Crystal & Symmetry & System & Theory & Remark & γ$_{surf}$ [J/m^2] \\
\hline
Tm$_{3}$Bi$_{13}$O$_{24}$(0001) slab & R3 & - & r2SCAN & - & 0.57 \\
AgScBr4 & Cmmm & (110) surface & r2SCAN & - & 0.09 \\
Zn$_{3}$Re$_{4}$Si$_{5}$O$_{6}$N$_{10}$(10-1) slab & Pm & - & PBEsol & may be polar & 2.00 \\
BaTeSe(10-1) slab & Cc & - & r2SCAN+rVV10 & - & 0.33 \\